Simulation summary

At the r2SCAN meta-GGA level, Fe3Co [P-1] shows a mean atoms-in-molecules (AIM) basin volume for Fe of 11.3 Å³ and a mean atoms-in-molecules (AIM) basin volume for Co of 11.9 Å³.